First-principles data

At the PET-OMat-S (machine-learned potential) level, Ti2Au2AlTl (P-4m2, tetragonal) shows an energy of formation of -0.25 eV/atom.
According to MACE-MPA-0 (machine-learned potential), ZrNiSi3 (Cmmm) has an energy of formation of -0.62 eV/atom.
According to hybrid DFT (HSE06), Pb5ZnSTe5 (P3m1, trigonal) (remark: doubtful: it includes the strain energy of another functional's geometry) has an energy of formation of -0.35 eV/atom.
At the DFT (r2SCAN) level, WC-type tantalum mononitride shows an energy of formation of -1.35 eV/atom. In experiments on TaN (phase not stated), the formation enthalpy is -58.2 kcal/mol (298 K).
At the RPA@r2SCAN level, NaSrTiNbO6 (F-43m) shows an energy of formation of -3.01 eV/atom.
According to DFT (r2SCAN), Fe4C2AsSe (P-6m2, hexagonal) has an energy of formation of 0.32 eV/atom.
At the vdW-DF-C09 level, ordered In0.5Al0.5Sb0.25As0.75 (P3m1, trigonal) shows an energy of formation of -0.23 eV/atom.
According to N12, cobalt antimonate (P-31m, trigonal) has an energy of formation of -1.22 eV/atom.